First-principles data

Task: estimate the rev-vdW-DF2 result for the splitting of surface-bound NO into adsorbed nitrogen and oxygen atoms on Al-terminated Al3Ta(110) (remark: this method missed its lab check).
Answer: transition-state energy relative to the adsorbed reactant 0.22 eV

Q: What does PBEsol give for wz-GaN:Li,P with 8.33% Li and 8.33% P as percentages of all cation sites (fully relaxed, single Ga40Li4P4N48 SQS, single domain) (remark: the same calculation in r2SCAN+rVV10 missed its lab check; functionals disagree widely)?
A: The piezoelectric modulus d33 is 2.3 pm/V and the d33,f (clamped film, along c) is 1.49 pm/V.

Task: estimate the r2SCAN+rVV10 result for a C atom (in C12H14Hf; bonded to H, 2 C and Hf; one of 8 alike) of the adsorbed product of the step O-H* + O-Hf(MeCp)2(OMe)* → (O)2Hf(MeCp)2* + MeOH (earlier: Hf(MeCp)2Me(OMe) binds at O-H and loses Me as CH4) on non-crystalline SiO2 carrying 4.1 OH per nm² of surface (surface coverage 0.69 nm⁻²) (remark: one small patch, and a learned potential made the glass; the surface is metastable, as it has a lower form; the product may have lower forms).
Answer: bond length d(C-H) 1.08 Å, lower end of the C–C bond-length range 1.41 Å, longest C–C bond length 1.43 Å, bond length d(C-Hf) 2.50 Å and perpendicular height above the outermost heavy atom of the adsorbate-free substrate 2.9 Å

Q: What does ωB97X-D3(BJ) give for gaseous Pt(MeCp)Me⁺ (doublet, cation of: methyl(methylcyclopentadienyl)platinum)?
A: The Hirshfeld charge of the platinum atom is 0.55 e, the Hirshfeld charge on the MeCp ligand is 0.48 e, the q_Hirshfeld(CH₃) is -0.03 e, the Hirshfeld spin population on the Pt atom is 0.49, the Hirshfeld ρ_spin(MeCp) is 0.46 and the Hirshfeld spin population on CH₃ is 0.05.

Task: estimate the r2SCAN result for an O atom (bonded to 1 In and 2 Ga; 3.41 Å from the defect) at interstitial H (charge -1; as a hydroxyl; nearest metals Ga at 2.5 Å, Ga at 2.6 Å, Zn at 2.6 Å, In at 2.8 Å and Ga at 2.8 Å) in amorphous In-Ga-Zn-O (In:Ga:Zn = 1:2:1) (remark: such values missed their lab check; a learned potential made the glass; it may ionize in a larger cell; metals trap two of the electrons, and in HSE06 such forms are almost never as stable as charge +1).
Answer: nuclear quadrupole coupling constant C_Q of ¹⁷O -3.92 MHz and quadrupole asymmetry parameter η 0.29

Task: estimate the r2SCAN-D4//ωB97X-D3(BJ) result for the electron-induced dipolar dissociation of gaseous SnOF2 into F⁻ and SnOF⁺ (remark: not checked against measurements; a ground state's spin is unsure).
Answer: E_th (thermochemical, 0 K) 10.52 eV

Q: What does HSE06 give for the Sn-C pair (Sn_Si–C_i) in diamond cubic silicon (most stable geometry for each charge state)?
A: The formation energy change ΔE_form of the defect in charge state 0 for a -1.5% hydrostatic change in cell volume is 178 meV, the formation energy change ΔE_form of the defect in charge state 0 for a +1.5% hydrostatic change in cell volume is -175 meV, the change in defect formation energy at -2% biaxial strain in the (001) plane, most favorable orientation, charge state 0 is -75 meV, the change in defect formation energy at +2% biaxial strain in the (001) plane, most favorable orientation, charge state 0 is -507 meV, the change in defect formation energy at -1% strain under uniaxial stress along [110] for charge state 0, most favorable orientation is -69 meV and the change in defect formation energy at +1% strain under uniaxial stress along [110] for charge state 0, most favorable orientation is -148 meV.

Q: What does HSE06 (partly with r2SCAN force constants) + T-matrix and Boltzmann transport give for Sc replacing C (Sc_C) in 3C-silicon carbide in F-43m, No. 216 (q = +1, Sc relaxed off-site to a vacancy–interstitial-like geometry, no electron–phonon scattering, defect density 1e20 cm⁻³) (remark: the same calculation in r2SCAN missed its lab check on dopants that give free carriers; the defect's scattering is probably a little low; may not be converged in the phonon mesh; from a small supercell, whose images affect the defect strongly)?
A: The lattice contribution to thermal conductivity at 300 K including boundary scattering with L_b = 20 nm is 24.6 W/m-K, the lattice contribution to thermal conductivity at 300 K including boundary scattering with L_b = 100 nm is 46.7 W/m-K and the lattice contribution to thermal conductivity at 300 K including boundary scattering with L_b = 1000 nm is 80.3 W/m-K.

Task: estimate the RPBE ΔSCF on r2SCAN+rVV10 geometries result for a surface Ru atom (bonded to 6 Al and 4 Ru, and to W and Cl of the adsorbate; 0.2 Å above the adsorbate-free surface's top heavy atom; one of 2 alike) beside reacted WCl5 (split into Cl3W (on Al and Ru) and 2 × Cl (on Al and Ru)) on clean (110) surface of RuAl (surface coverage 1.00 nm⁻²) (remark: its lab check passed, but had no case like this; other products may be lower).
Answer: Ru 3d5/2 relative binding energy (substrate line set to zero) 0.77 eV

Q: What does harmonic transition-state theory on r2SCAN+rVV10//rev-vdW-DF2 give for H loss from COH* to give CO* and H* on Si-terminated C49-TiSi2(021) (a axis shortest, b axis longest) (remark: the same calculation in rev-vdW-DF2 missed its lab check on barriers)?
A: The log10(k_1/s⁻¹), forward step, T = 200 °C is 5.5, the log10(k_1/s⁻¹), forward step, T = 300 °C is 6.7, the log10(k_1/s⁻¹), forward step, T = 400 °C is 7.5 and the log10 of the reverse reaction rate per site in s⁻¹ at unit coverages and 300 °C is 0.2.

Task: estimate the RPBE on rescaled r2SCAN geometries result for the V_N–He complex in titanium mononitride in Fm-3m, No. 225 (He adjacent to 3 Ti and 3 N, E_f(vacancy) included, reference states: He gas for the solute, pure N for the removed atom) (remark: not checked against measurements).
Answer: solution energy E_sol excluding zero-point energy 5.65 eV and E_sol incl. r2SCAN ZPE 5.74 eV

Task: estimate the ωB97M-V//ωB97X-D3(BJ) result for the gas-phase dissociation GeH2(NH3)⁺ → GeH2⁺ (as loosely held pieces) + NH3 (remark: not checked against measurements).
Answer: energy change on dissociation at 0 K 2.27 eV

Q: What does r2SCAN+rVV10 give for antipolar orthorhombic (Pbca) HfO2 with Ce on 12.5% of the cation sites, with the dopants clustered on neighbouring sites (Hf28Ce4O64 supercell, zero stress)?
A: The effective coordination number of cerium is 6.8, the average bond length l_av of Ce is 2.267 Å, the effective coordination number of hafnium is 6.8, the average bond length l_av of Hf is 2.139 Å, the effective coordination number of oxygen is 3.4 and the average bond length l_av of O is 2.149 Å.

Q: What does B2GP-PLYP-D3(BJ)//ωB97X-D3(BJ) give for gaseous VOBr2⁻ (triplet, anion of: dibromooxovanadium) (remark: the singlet is spin-contaminated, so the true gap is probably about twice this)?
A: The triplet-to-singlet electronic energy change is 0.35 eV.

Task: estimate the optB88-vdW//rev-vdW-DF2 result for SiI2CH2CHCH2* → SiICH2CHCH2* + I* on Ni/Si-terminated NiSi(111) (remark: the same calculation in rev-vdW-DF2 missed its lab check).
Answer: transition-state energy relative to the adsorbed reactant 0.10 eV

Task: estimate the ωB97M-V//ωB97X-D3(BJ) result for gaseous Mg(vinyl) (name: vinylmagnesium) (remark: not checked against measurements).
Answer: adiabatic ionization potential 6.61 eV

Q: What does r2SCAN+rVV10 give for the reaction Zn* + F* + SiH4(g) → ZnH* + SiH3F(g) at a top Zn atom (originally bonded to 4 F and 1 O) on fluorinated wurtzite ZnO(10-10), with 11.9 F per nm² (1.34 nm² cell) (remark: not checked against measurements; a state may be metastable; the surface is metastable, as it has a lower form)?
A: The ΔE_uptake of the ligand is -0.06 eV.

Task: estimate the transition-state theory with Eckart tunneling on ωB97M-V//ωB97X-D3(BJ) result for the gas-phase reaction Hf(CH3)2Cp2 + HOSiH2OSiH2OH → Hf(OSiH2OSiH2OH)(CH3)2Cp + CpH (second reactant: a molecular model of a pair of neighbouring silanols; surface modeled: silica) (remark: not checked against measurements; a proton relay through the neighboring OH wasn't searched, and can be far lower; another of the model's groups binds in the highest saddle, which may lie too low; part of the path wasn't followed, so the barrier may be higher).
Answer: log10 of the reaction efficiency k/k_coll at 100 °C in the high-pressure limit -14.0, log10 of the reaction efficiency k/k_coll at 200 °C in the high-pressure limit -12.7, log10 of the reaction efficiency k/k_coll at 300 °C in the high-pressure limit -11.9 and log10 of the reaction efficiency k/k_coll at 400 °C in the high-pressure limit -11.2

Q: What does r2SCAN give for a Ga atom (bonded to 4 O; 3.90 Å from the defect) at an O vacancy (charge +2; the missing O was bonded to 2 In and 1 Zn; nearest metals In at 2.0 Å, In at 2.1 Å, Zn at 2.3 Å, Ga at 3.1 Å and Zn at 3.2 Å) in low-density a-InGaZnO4 model with ρ = 5.24 g·cm⁻³ (remark: not checked against measurements; a learned potential made the glass; includes a lasting rearrangement of the glass; without the cell's charged background, about 0.2 eV higher per unit of positive charge; with the core hole its sign may differ)?
A: The Ga 1s BE shift (initial state only) vs. mean Ga BE of the defect-free film is 0.34 eV and the ΔE_B(Ga 1s, initial state) with respect to the same site in the defect-free cell is 0.33 eV.

Q: What does r2SCAN give for a Cu substitutional (Cu_Ti) in alpha-titanium in P63/mmc, No. 194 (remark: the same calculation in PBEsol missed its lab check)?
A: The defect relaxation volume is -6.5 Å3, the formation energy sensitivity to equibiaxial tensile strain in the (001) plane, ∂E_form/∂ε is 64 meV/% and the strain derivative of the defect formation energy under uniaxial tension along [100] is 20 meV/%.

Task: estimate the rev-vdW-DF2 result for Ru(CH2CHCHCH2)(CO)3(g) + 2 N2H4(g) → Ru(s) + 4 HCN(g) + 3 CO(g) + 5 H2(g) (remark: this method missed its lab check, putting depositions too far uphill).
Answer: electronic reaction energy ΔE_r 7.05 eV, Gibbs free energy change at 200 °C for gaseous reactants and products each at 1 bar -0.42 eV, Gibbs free energy change at 300 °C for gaseous reactants and products each at 1 bar -1.67 eV and Gibbs free energy change at 400 °C for gaseous reactants and products each at 1 bar -2.92 eV

Q: What does RPBE//rev-vdW-DF2 give for scission of surface-bound Al(CH3)3 into surface-bound Al(CH3)2 and CH3 on Mo(110) predosed with Br to 5.3 atoms/nm² (simulation cell of 1.12 nm² in the surface plane) (remark: the layer rearranges into a higher form than its reference, and a lower one may exist)?
A: The E_TS relative to the gas-phase reactant is 0.86 eV.

Q: What does PBEsol give for ZrO2 with the monoclinic P21/c structure and 6.25% cationic substitution by Ce (on a (001) polar-phase template at -1% epitaxial strain, in its own energetically favored orientation, one Zr30Ce2O64 quasirandom configuration) (remark: not checked against measurements)?
A: The energy referenced to the polar Pca21 film is -29.7 meV per formula unit.

Task: estimate the r2SCAN+rVV10 result for polar Pca2₁ ZrO2 containing Y on 6.25% of cation sites together with compensating O-site vacancies on 1.56% of O sites ((001)-oriented film, ε = +3% (biaxial), one Zr30Y2O63 special quasirandom structure, monodomain, x1 along the long cell axis, x3 along P referenced to fluorite) (remark: not checked against measurements).
Answer: clamped-film piezoelectric coefficient d33,f along the film normal -7.89 pm/V

Task: estimate the r2SCAN+rVV10 result for a substrate-free TiO2 film (tetragonal rutile, P42/mnm) with (110) orientation and 4 layers of cations (1 adsorbed NH3 per face in a 2×1 cell (38 Å²)) (remark: not checked against measurements; these methods wrongly put other TiO2 phases below rutile).
Answer: ΔE vs. bulk rutile (P42/mnm) + free NH3 at 0 K 96.5 meV per cation

Task: estimate the DD-PBE0 on HSE06 geometries result for a vacancy of Si in HfSiO4 in I41/amd (charge 0, spin 1, about C1 symmetry, nucleus: Hf with 8 O at 1.97 to 2.36 Å, 4.19 Å from the atom with the most spin) (remark: a lower, rearranged state exists; the state is in doubt).
Answer: atomic spin population (Voronoi partitioning) 0.003 electrons

Q: What does LDA give for polar Pca2₁ ZrO2 containing Lu on 6.25% of cation sites together with compensating O-site vacancies on 1.56% of O sites ((001)-oriented film, ε = 0% (biaxial), one Zr30Lu2O63 special quasirandom structure, monodomain, x1 along the long cell axis, x3 along P referenced to fluorite) (remark: not checked against measurements)?
A: The stiffness coefficient C11 is 385 GPa, the stiffness coefficient C22 is 384 GPa, the stiffness coefficient C33 is 375 GPa, the stiffness coefficient C23 is 134 GPa, the stiffness coefficient C13 is 131 GPa and the stiffness coefficient C12 is 164 GPa.

Q: What does RPBE ΔSCF on r2SCAN+rVV10 geometries give for a C atom (bonded to H and 2 C, and to Cu of the surface) of intact adsorbed hexafluoroacetylacetone (enol) on uncovered (111) face of copper (surface coverage 1.14 nm⁻²) (remark: its lab check passed, but had no case like this)?
A: The C 1s core-level binding energy (CLBE, Fermi-level reference, aligned to one measured peak) is 284.21 eV.

Task: estimate the rev-vdW-DF2 result for the reaction Ti(C2H5)Br3* → TiBr3* + C2H5* on Al-terminated Al3Ti(110) (remark: this method missed its lab check).
Answer: transition-state energy relative to the adsorbed reactant 0.55 eV

Task: estimate the r2SCAN ΔSCF result for the Si-Si pair (Si_Hf–Si_Hf) in m-hafnium dioxide (charge 0, atom: O with 1 Si at 1.68 Å and 2 Hf at 2.33 to 2.53 Å, 1.7 Å from the defect) (remark: such values missed their lab check).
Answer: O 1s BE shift referenced to the same crystallographic site in the pristine host 0.33 eV, O 1s core-level binding energy shift relative to the average over O sites in the perfect crystal 0.57 eV, initial-state O 1s binding-energy shift with respect to the corresponding site in the pristine crystal 0.14 eV and ΔE_B(O 1s) due to final-state effects (vs. the same site in the pristine host) 0.19 eV

Task: estimate the r2SCAN+rVV10//rev-vdW-DF2 result for splitting of AlH(CH3)2F* into AlH(CH3)F* and CH3* on Al-terminated γ-TiAl(110) (remark: the same calculation in rev-vdW-DF2 missed its lab check; the slab's lower magnetic state isn't used; further bonds break past the saddle).
Answer: transition-state energy relative to the adsorbed reactant 0.07 eV

Q: What does DLPNO-CCSD(T)/CBS//B3LYP-D4 plus ωB97M-V/SMD solvation give for the aqueous cleavage of the Si-F bond of Si(OSiH3)3-F (a cluster model of fluorinated SiO2) by OH⁻ (3 extra explicit H2O, [etchant] = 1 M, associative pathway) (remark: this method missed its lab check; no saddle was found, so a constrained structure stands in for it)?
A: The Gibbs energy of activation Δ‡G for TS1 measured from the isolated reactants (formation of the Si-O bond, 25 °C) is 49.5 kJ/mol.